First-principles data

PET-OMAD-S (machine-learned potential) gives a (11-20)-oriented surface of 3R-CaGe2 (film thickness 9.9 Å) a specific surface energy of 0.95 J m⁻². PBEsol predicts that the (11-20) surface of RhCoNiAl3 in P3m1 (4.1 Å film) has a specific surface energy of 2.08 J m⁻². LDA predicts that a (100)-oriented surface of Al2Ga3P5 in C2 (film thickness 17.2 Å) (remark: doubtful: it includes the strain energy of another functional's geometry) has a specific surface energy of 1.52 J m⁻². HSE06 predicts that a (101)-oriented surface of Mo3Ta in P4/nmm (film thickness 9.2 Å) (remark: doubtful: it includes the strain energy of another functional's geometry) has a specific surface energy of 3.74 J m⁻². PET-OMAD-S (machine-learned potential) gives a (11-20)-oriented surface of Cu2Ru3TaTi4 in R3m (film thickness 6.5 Å) a specific surface energy of 1.99 J m⁻². r²SCAN+SOC predicts that a (100)-oriented surface of Zr3N2 in Immm (film thickness 9.8 Å) has a specific surface energy of 2.63 J m⁻². MACE-MPA-0 (machine-learned potential) predicts that a (11-20)-oriented surface of IrCuK2H6 in P-3m1 (film thickness 5.6 Å) has a specific surface energy of 0.30 J m⁻². PBEsol gives a (100)-oriented surface of Co4Rh2Ir in C2/m (film thickness 12.7 Å) a specific surface energy of 2.69 J m⁻². MACE-MPA-0+D3(BJ) (machine-learned potential) predicts that a (110)-oriented surface of BiHgBaRb in F-43m (film thickness 11.9 Å) has a specific surface energy of 0.40 J m⁻². PBEsol gives a (001)-oriented surface of PtIr in I41/amd (film thickness 11.6 Å) a specific surface energy of 2.78 J m⁻². MACE-MPA-0 (machine-learned potential) predicts that a (001)-oriented surface of NbZrO4 in C2/m (film thickness 19.2 Å) has a specific surface energy of 0.52 J m⁻². r²SCAN gives the (100) surface of CoNi3Al3 in Imm2 (6.6 Å film) a specific surface energy of 2.04 J m⁻². BEEF-vdW gives a (100)-oriented surface of Ru2SrSiP in I4mm (film thickness 6.2 Å) (remark: doubtful: it includes the strain energy of another functional's geometry) a specific surface energy of 1.69 J m⁻². r²SCAN gives a (010)-oriented surface of Ru2SrGe2 in Fddd (film thickness 7.8 Å) a specific surface energy of 1.68 J m⁻². r²SCAN predicts that a (110)-oriented surface of Ti3PN in Cmcm (film thickness 9.1 Å) has a specific surface energy of 2.39 J m⁻². HSE06 predicts that the (100) surface of KNaEuNbO5 in P4/nmm (11.3 Å film) (remark: doubtful: it includes the strain energy of another functional's geometry) has a specific surface energy of 0.74 J m⁻².